| formula | symmetry | case | method | cell volume per atom [Å³ per atom] |
|---|---|---|---|---|
| lanthanum yttrium oxide | P3m1 | [1-100] axis strained uniaxially by -2.25% | PBE | 15.3 |